First-principles data

When Ga4Ni3Mg2 (space group No. 69) is calculated with r2SCAN, the formation enthalpy is -0.3 eV/atom.
When CaPd4Al8 (space group I4/mmm) is calculated with r2SCAN, the principal component of the electric field gradient at the calcium site is 0.86 ×10²¹ V/m², the (Vxx − Vyy)/Vzz at the Ca site is 0.00, the magnitude of the Ca quadrupole coupling constant is 0.845 MHz, the Ca NQR frequency ν_NQR (highest line) is 0.181 MHz, the principal component of the electric field gradient at the palladium site is -5.39 ×10²¹ V/m² and the (Vxx − Vyy)/Vzz at the Pd site is 0.21.
We ran r2SCAN on Ga2Ni4YLa2 (space group No. 12) and found that its C_abs/V of a small sphere in water (400–700 nm) is 17 μm²/μm³ and its C_abs/V of a small sphere in water (700–1350 nm) is 5.6 μm²/μm³.
When AgPd3Sr4 (space group No. 25) is calculated with r2SCAN, the average volume of strontium atoms by Bader partitioning is 21.4 Å3, the average volume of palladium atoms by Bader partitioning is 35.0 Å3 and the average volume of silver atoms by Bader partitioning is 34.8 Å3.
When AlZnAu6Mg2 (space group No. 2) is calculated with r2SCAN, the DOS at the Fermi level (SOC included) is 0.27 per eV per atom.
When Ba2Pd4Bi3Sb (space group P-4m2) is calculated with r²SCAN+rVV10, the n(Bi 6p) per atom summed over filled states is 3.7, the bismuth 6p band centre (filled states only, Fermi level at zero) is -2.89 eV, the n(Sb 5s) per atom summed over filled states is 1.7, the antimony 5s band centre (filled states only, Fermi level at zero) is -9.42 eV, the n(Sb 5p) per atom summed over filled states is 3.7 and the antimony 5p band centre (filled states only, Fermi level at zero) is -3.06 eV.
We ran r²SCAN+U on KPuP2O8 (space group No. 12) and found that its width of the fully spin-polarized energy window below the VBM is 0.17 eV and its opposite-spin conduction band edge above the CBM is 0.54 eV.
When Rh2Cr (space group No. 63) is calculated with r2SCAN, the mean Bader charge on chromium atoms is 0.90 e and the mean Bader charge on rhodium atoms is -0.45 e.
We ran r2SCAN on Ca4Au3As (space group I4/mmm) and found that its real permittivity ε′ at 633 nm is -3.4 and its imaginary part of the dielectric function at 633 nm is 24.
We ran r2SCAN on NiZr2Sb2 (space group No. 194) and found that its density of states at the Fermi energy is 0.22 per eV per atom.
When SnAl3Mg2 (space group No. 166) is calculated with r2SCAN, the mean Bader charge on magnesium atoms is 1.50 e, the mean Bader charge on aluminum atoms is -0.38 e and the mean Bader charge on tin atoms is -1.86 e.
When In2Li2GeS6 (space group No. 9) is calculated with r²SCAN with spin–orbit coupling, the valence-band spin splitting is 0.00 meV and the conduction-band spin splitting is 0.00 meV.
When eta-Zn2Mg (space group No. 194) is calculated with r2SCAN, the reflectance (λ = 450 nm) is 80 %, the reflectance (λ = 550 nm) is 78 %, the reflectance (λ = 633 nm) is 78 % and the reflectance (λ = 650 nm) is 78 %.
When Nb3MnS6 (space group No. 182) is calculated with r²SCAN with spin–orbit coupling, the magnetocrystalline anisotropy K is -0.26 MJ/m³, the magnetocrystalline anisotropy (MCA) is -0.30 meV per magnetic atom and the net spin magnetization is 0.27 T.
When LaScSi4 (space group Pbam) is calculated with r2SCAN, the interband part of Im ε(ω) at a photon energy of 0.5 eV is 111, the interband part of Im ε(ω) at a photon energy of 0.75 eV is 65, the interband part of Im ε(ω) at a photon energy of 1 eV is 42, the interband part of Im ε(ω) at a photon energy of 1.25 eV is 38, the interband part of Im ε(ω) at a photon energy of 1.5 eV is 33 and the interband part of Im ε(ω) at a photon energy of 2 eV is 23.
When AgHg2AlTe4 (space group I-42m) is calculated with HSE06, the calculated band-gap energy is 1.0 eV.